[r2SCAN meta-GGA] Ag3Zn2In in Pmmn: Vzz at the Zn nucleus = 2.66 ×10²¹ V/m², EFG asymmetry parameter η at the Zn site = 0.59, Zn quadrupolar coupling constant CQ (absolute value) = 7.83 MHz, highest nuclear quadrupole resonance frequency of zinc = 2.22 MHz, Vzz at the In nucleus = -3.26 ×10²¹ V/m², EFG asymmetry parameter η at the In site = 0.40